KTaTe2 in P63/mmc | r2SCAN+rVV10 | formation energy from the elements -0.66 eV atom⁻¹